the reaction Al(N(CH3)2)3* → Al(N(CH3)2)2* + N(CH3)2* on Al/Sc-terminated Al3Sc(111) precovered with 6.9 Cl per nm², 2.03 nm² cell by harmonic transition-state theory on r2SCAN+rVV10//rev-vdW-DF2 (remark: the same calculation in rev-vdW-DF2 missed its lab check on clean surfaces' barriers; may be too fast, as any rise to the separated fragments isn't counted) → log10(sr) at 300 °C, with sr the reactive sticking coefficient without blocking by the layer -0.2
dissociation of adsorbed N2H4 into 2 adsorbed NH2 on Mo(321) with 2.7 preadsorbed CH2CHCH2 per nm², slab cell with a surface area of 1.11 nm² by harmonic transition-state theory on r2SCAN+rVV10//rev-vdW-DF2 (remark: the same calculation in rev-vdW-DF2 missed its lab check on clean surfaces' barriers; any barrier to entering the layer is left out) → log10(sr) at 300 °C, with sr the reactive sticking coefficient without blocking by the layer 0.0
reaction Ru(acac)2(CO)2* → Ru(acac)2(CO)* + CO* on Al-terminated RuAl(100) precovered with 14.9 Al per nm², 1.61 nm² cell, acac: acetylacetonate by harmonic transition-state theory on optB88-vdW//rev-vdW-DF2 (remark: the same calculation in rev-vdW-DF2 missed its lab check on clean surfaces' barriers; the layer is metastable; may be too fast, as any rise to the separated fragments isn't counted) → log10 of the reactive uptake coefficient per gas-surface collision at T = 300 °C -0.1
reaction Ir(EtCp)(CO)2* → Ir(CO)2* + (EtCp)* on Ir(111) precovered with 1.9 (EtCp) per nm², slab cell with a surface area of 1.61 nm² by harmonic transition-state theory on rev-vdW-DF2 (remark: this method missed its lab check on clean surfaces' barriers; the barrier may be too high, as the path starts above the reactants' lowest state; may be too fast, as any rise to the separated fragments isn't counted) → log10(sr) at 300 °C, with sr the reactive sticking coefficient without blocking by the layer 0.0
reaction Ru(PhEt)(chd)* → Ru(chd)* + PhEt* on Ru(10-15) precovered with 5.9 NH per nm², 1.69 nm² cell, PhEt: ethylbenzene, chd: 1,3-cyclohexadiene by harmonic transition-state theory on RPBE//rev-vdW-DF2 (remark: the layer rearranges into a higher form than its reference, and a lower one may exist; the search may have missed a lower arrangement of the layer; may be too fast, as any rise to the separated fragments isn't counted) → log10(sr) at 300 °C, with sr the reactive sticking coefficient without blocking by the layer -15.8
reaction SiH3CH3* → CH3* + SiH3* on Si-terminated CoSi2(111) precovered with 2.7 Me-amd per nm², 1.49 nm² cell, Me-amd: N,N'-dimethylacetamidinate by harmonic transition-state theory on RPBE//rev-vdW-DF2 (remark: the layer has a lower arrangement that the search missed; counts from the reactant's rearranged layer; the top may be too high, as its layer is in a higher form than the reactant's; the barrier may be too low, as DFT didn't follow the whole path) → log10(sr) at 300 °C, with sr the reactive sticking coefficient without blocking by the layer -24.1
reaction HF* → F* + H* on Si-terminated PtSi(011) (axes b < a < c) precovered with 5.7 F per nm², slab cell with a surface area of 1.58 nm² by harmonic transition-state theory on r2SCAN+rVV10//rev-vdW-DF2 (remark: the same calculation in rev-vdW-DF2 missed its lab check on clean surfaces' barriers; the surface itself rearranges; counts from the reactant's rearranged layer; the top may be too high, as its layer is in a higher form than the reactant's) → log10(sr) at 300 °C, with sr the reactive sticking coefficient without blocking by the layer -9.8
HCOOH* dissociating to HCO* + OH* on Rh(211) carrying 1.7 preadsorbed (Cp) per square nanometre, slab cell with a surface area of 1.78 nm² by harmonic transition-state theory on rev-vdW-DF2 (remark: this method missed its lab check on clean surfaces' barriers; the search may have missed a lower arrangement of the layer; any barrier to entering the layer is left out) → log10(sr) at 300 °C, with sr the reactive sticking coefficient without blocking by the layer -1.3
reaction Co(iPr-dad)2* → Co(CH3CH(CH3)NCHCNCH(CH3)CH3)(iPr-dad)* + H* on Co/Si-terminated CoSi(100) precovered with 14.1 Si per nm², 1.56 nm² cell, iPr-dad: 1,4-diisopropyl-1,4-diazabutadiene by harmonic transition-state theory on RPBE//rev-vdW-DF2 (remark: the surface itself rearranges; may be too fast, as any rise to the separated fragments isn't counted) → log10 of the reactive uptake coefficient per gas-surface collision at T = 300 °C -18.4
dissociation of TiCl4* into TiCl3* and Cl* on the Si-terminated C54 TiSi2(111) surface precovered with 5.9 I atoms/nm², slab cell with a surface area of 1.36 nm² by harmonic transition-state theory on RPBE//rev-vdW-DF2 (remark: the layer has a lower arrangement that the search missed; any barrier to entering the layer is left out; only an estimate, as no saddle converged; may be too fast, as any rise to the separated fragments isn't counted) → log10(sr) at 300 °C, with sr the reactive sticking coefficient without blocking by the layer -14.5
decomposition of SiHCl3* to SiCl3* + H* over silicon-terminated Mo3Si(110) with preadsorbed oxygen (16.3 atoms/nm²), slab cell with a surface area of 1.35 nm² by harmonic transition-state theory on RPBE//rev-vdW-DF2 (remark: the surface itself rearranges; counts from the reactant's rearranged layer; the top may be too high, as its layer is in a higher form than the reactant's; the search may have missed a lower arrangement of the layer; may include a further rebuilding of the surface; only an estimate, as no saddle converged; may be too fast, as any rise to the separated fragments isn't counted) → log10(sr) at 300 °C, with sr the reactive sticking coefficient without blocking by the layer -18.6
reaction Ni(CH2CHCH2)(Cp)* → Ni(CH2CHCH2)* + (Cp)* on Ni-terminated δ-Ni2Si(100) (axes b < a < c) precovered with 1.9 CH2CHCH2 per nm², slab cell with a surface area of 1.05 nm² by harmonic transition-state theory on r2SCAN+rVV10//rev-vdW-DF2 (remark: the same calculation in rev-vdW-DF2 missed its lab check on clean surfaces' barriers; the layer rearranges into a higher form than its reference, and a lower one may exist; may be too fast, as any rise to the separated fragments isn't counted) → log10(sr) at 300 °C, with sr the reactive sticking coefficient without blocking by the layer 0.0
the reaction Si3H8* → SiH3SiHSiH3* + H* on Si-terminated NbSi2(10-12) precovered with 16.3 F per nm², 1.53 nm² cell by harmonic transition-state theory on optB88-vdW//rev-vdW-DF2 (remark: the same calculation in rev-vdW-DF2 missed its lab check on clean surfaces' barriers; the layer has a lower arrangement that the search missed; the surface itself rearranges; counts from the reactant's rearranged layer; may include a further rebuilding of the surface) → log10(sr) at 300 °C, with sr the reactive sticking coefficient without blocking by the layer -8.5
surface reaction Si3H8(a) → SiH3SiH2(a) + SiH3(a) on Si-terminated TaSi2(10-12) with Br preadsorbed at 7.9 atoms nm⁻², slab cell with a surface area of 1.53 nm² by harmonic transition-state theory on RPBE//rev-vdW-DF2 (remark: the layer has a lower arrangement that the search missed; the surface itself rearranges; the layer rearranges into a higher form than its reference, and a lower one may exist; may include a further rebuilding of the surface; only an estimate, as no saddle converged) → log10(sr) at 300 °C, with sr the reactive sticking coefficient without blocking by the layer -41.7